## IGZO (ZnInGaO4) in R3m, In-site W, ordered structure, +3 charge state
r2SCAN results
off-centre shift of tungsten relative to the lattice site: 0.14 Å

## gaseous (SiMeCl2)2⁻, doublet, anion of: 1,1,2,2-tetrachloro-1,2-dimethyldisilane
ωB97X-D3(BJ) results
Hirshfeld (stockholder) charge of each CH3 group: -0.15 e
Hirshfeld partial charge on each silicon atom: 0.15 e
Hirshfeld q_min(Cl): -0.29 e
Hirshfeld charge of the most positive chlorine atom: -0.21 e
spin population on each CH3 group (Hirshfeld): 0.02
Hirshfeld spin population on each Si atom: 0.33

## wurtzite GaN in P63mc, Cd on Ga's site, charge -1, no free-carrier scattering, 1e20 defects/cm³
PBEsol (partly with r²SCAN force constants) + T-matrix and Boltzmann transport results
remark: the same calculation in r2SCAN missed its lab check on dopants that give free carriers
mean inverse phonon lifetime at 1 THz from the defect mass difference alone: 0.019 ns⁻¹
mean inverse phonon lifetime at 1.5 THz from the defect mass difference alone: 0.11 ns⁻¹
mean inverse phonon lifetime at 2 THz from the defect mass difference alone: 0.41 ns⁻¹
mean inverse phonon lifetime at 3 THz from the defect mass difference alone: 3.9 ns⁻¹
mean inverse phonon lifetime at 4 THz from the defect mass difference alone: 31 ns⁻¹
mean inverse phonon lifetime at 6 THz from the defect mass difference alone: 17 ns⁻¹

## gas-phase reaction InCl(NH2)2 → InCl(NH2) + NH2
PBE0-D3(BJ) results
interatomic distance from indium to the nitrogen atom of the leaving ligand in the reactant: 2.010 Å
overall Wiberg-Mayer bond order between the leaving ligand and the rest of the complex: 0.93
k_rel (relaxed force constant) of the bond undergoing dissociation: 253 N/m
Q_Bader(L), L = leaving ligand, reactant geometry: -0.49 e
vertical bond dissociation energy, electronic energy only: 300 kJ/mol

## step in which adsorbed NH3 and adsorbed O react to give adsorbed NH2 and adsorbed OH on Ru(10-15)
harmonic transition-state theory on optB88-vdW//rev-vdW-DF2 results
remark: the same calculation in rev-vdW-DF2 missed its lab check on barriers
log10 of the site-normalized forward rate constant in s⁻¹ at unit coverages, 200 °C: 3.2
log10 of the site-normalized forward rate constant in s⁻¹ at unit coverages, 300 °C: 4.8
log10 of the site-normalized forward rate constant in s⁻¹ at unit coverages, 400 °C: 5.9
log10 of the reverse rate constant in s⁻¹ at 300 °C, per site at unit coverages: 3.4

## H-free amorphous silicon oxycarbide with 9 at.% C (Si42C10O64 model), one NH3 molecule, at one cell's limiting aperture, a ring window of 9 Si and 9 O atoms, centered 2.38 Å from the closest atom of the undeformed glass, nearest contact H–O 2.22 Å
r²SCAN+rVV10 results
remark: not checked against measurements; the glass is a bond-switching model; for the intact gas, which may also react with the glass
gas permeation barrier, taken as the maximum insertion energy along the easiest path through the glass with respect to the free gas: 0.23 eV
energy barrier for diffusion along the easiest path through the glass (highest point minus lowest-energy site): 1.52 eV
ZPE correction to the permeation barrier: 0.10 eV

## gas-phase reaction CH3Br → CH3 + Br
r²SCAN-D4//PBE0-D3(BJ) results
ΔH_298K of reaction: 276.4 kJ/mol

## gas-phase reaction Rh(Me-amd)(CO)2 → Rh(CO)2 + Me-amd, Me-amd: N,N'-dimethylacetamidinate
optB88-vdW//PBE0-D3(BJ) results
remark: not checked against measurements
ΔH_298K of reaction: 368.7 kJ/mol

## gas-phase dissociation Si(NH2)(OMe)2 → Si(NH2)(OMe) + OCH3
r²SCAN-D4//ωB97X-D3(BJ) results
remark: not checked against measurements
bond dissociation energy (BDE) at 0 K: 2.84 eV

## an isolated pair of neutral Na and Sr atoms, lowest electronic state found, relative to the separate atoms
scalar-relativistic MP2 results
remark: not checked against measurements
interatomic potential energy U(r) at r = 1.3 Å: 30.60 eV
interatomic potential energy U(r) at r = 1.4 Å: 21.83 eV
interatomic potential energy U(r) at r = 1.5 Å: 15.80 eV
interatomic potential energy U(r) at r = 1.6 Å: 11.64 eV
interatomic potential energy U(r) at r = 1.8 Å: 6.766 eV
interatomic potential energy U(r) at r = 2 Å: 4.307 eV

## 3C polytype of SiC (F-43m) with tin substituting for 6.25% of the carbon at a dopant density of 3.0×10²¹ cm⁻³, periodic dopants in charge state q = 0, undoped lattice parameters from r2SCAN, w/o SOC
LAK on r²SCAN geometries results
remark: not checked against measurements; the valence band edge is ill-defined
calculated mean energy of the Sn p level in the gap (above the valence band edge): 0.75 eV
calculated bottom of the Sn p level in the gap (above the valence band edge): 0.30 eV
calculated top of the Sn p level in the gap (above the valence band edge): 1.19 eV
occupancy f of the Sn-p gap level: 100 %
share on Sn of the Sn p level in the gap: 35 %

## step in which adsorbed CH3CHCH and adsorbed O react to give adsorbed CH3CHC and adsorbed OH on Co(0001)
harmonic transition-state theory on rev-vdW-DF2 results
remark: this method missed its lab check on barriers
log10 of the site-normalized forward rate constant in s⁻¹ at unit coverages, 200 °C: 3.6
log10 of the site-normalized forward rate constant in s⁻¹ at unit coverages, 300 °C: 5.3
log10 of the site-normalized forward rate constant in s⁻¹ at unit coverages, 400 °C: 6.5
log10 of the reverse rate constant in s⁻¹ at 300 °C, per site at unit coverages: 5.2

## gaseous SnMe3(OSiH3), name: trimethyl(siloxo)tin
PBE0-D3(BJ)//ωB97X-D3(BJ) results
remark: not checked against measurements; the ion is at best metastable
vertical electron detachment energy of the anion: 1.70 eV

## reaction B2* → 2 B* on Si-terminated MnP-type RhSi(011) (axes b < a < c)
harmonic transition-state theory on r²SCAN+rVV10//rev-vdW-DF2 results
remark: the same calculation in rev-vdW-DF2 missed its lab check on barriers; the saddle has no imaginary mode on a rigid slab
decadic logarithm of the forward rate coefficient in s⁻¹ at 200 °C: -0.5
decadic logarithm of the forward rate coefficient in s⁻¹ at 300 °C: 1.9
decadic logarithm of the forward rate coefficient in s⁻¹ at 400 °C: 3.6
log10 of the reverse rate constant in s⁻¹ at 300 °C, per site at unit coverages: 8.1

## gas-phase oxidative addition MoCp2 + SiH2Cl2 → Mo(SiH2Cl)Cp2Cl
transition-state theory with Eckart tunneling on PBE0-D3(BJ)//ωB97X-D3(BJ) results
remark: the same calculation in ωB97M-V missed its lab check on rates; needs a change of spin, so may be far slower; overstated, as the saddle lies below the reactants; may be far slower at low pressure
log10 of the HPL rate coefficient (cm³ molecule⁻¹ s⁻¹) on the triplet PES at 100 °C: -14.0
log10 of the HPL rate coefficient (cm³ molecule⁻¹ s⁻¹) on the triplet PES at 200 °C: -14.2
log10 of the HPL rate coefficient (cm³ molecule⁻¹ s⁻¹) on the triplet PES at 300 °C: -14.3
log10 of the HPL rate coefficient (cm³ molecule⁻¹ s⁻¹) on the triplet PES at 400 °C: -14.4

## β-Si3N4 in P63/m, Sb on N's site, charge -3, spin 1/2, on the N site with 3 Si at a mean 1.74 Å, about C1 symmetry, nucleus: Si with 2 N at 1.78 to 1.79 Å, 1 Sb at 2.39 Å and 1 Si at 2.40 Å, 2.39 Å from the atom with the most spin
r²SCAN on HSE06 geometries results
remark: this charge is never the stable one; the isotropic part lacks core polarization
²⁹Si a_iso: -105 MHz
anisotropic part b of the silicon-29 hyperfine interaction (where A∥ = a + 2b): -7.50 MHz